| compound | theory | remark | result |
|---|---|---|---|
| Ni₂Ge(001)/YOF(0001) interface | r2SCAN+rVV10 | this method failed a lab check: work of separation | interfacial work of separation 0.592 J m⁻² |
| CaF₂(110)/La₂Hf₂O₇(110) interface | r2SCAN+rVV10 | - | interfacial work of separation 1.10 J m⁻²; minimum atom–atom distance between film and substrate 2.25 Å; potential step due to the interface dipole -0.263 eV |
| Fm-3m ZrN(100) on Fm-3m RbCl(100) | r2SCAN+rVV10 | this method failed a lab check: work of separation | interfacial work of separation 0.427 J m⁻² |
| P63/mmc Ti2AlC(0001) on P-31m BaSb2O6(10-11) | r2SCAN+rVV10 | this method failed a lab check: work of separation | interfacial work of separation 5.65 J m⁻² |
| CoSn(0001)/Ba₃V₂O₈(0001) interface | r2SCAN+rVV10 | this method failed a lab check: work of separation | interfacial work of separation 0.526 J m⁻² |
| P6/mmm NbB2(10-11) on Pmmn Cu3Al(021), fit 2 | r2SCAN+rVV10 | - | interfacial work of separation 2.91 J m⁻²; minimum atom–atom distance between film and substrate 2.08 Å; contact potential difference Φ(NbB₂) − Φ(Cu₃Al) -0.368 eV |
| LiPd(0001)/In(101) interface | r2SCAN+rVV10 | - | interfacial work of separation 2.26 J m⁻²; minimum atom–atom distance between film and substrate 2.61 Å; contact potential difference Φ(LiPd) − Φ(In) 1.29 eV |
| Nb₅Te₄(110)/HfN(100) interface | r2SCAN+rVV10 | - | interfacial work of separation 1.20 J m⁻²; minimum atom–atom distance between film and substrate 2.39 Å; contact potential difference Φ(Nb₅Te₄) − Φ(HfN) 2.01 eV |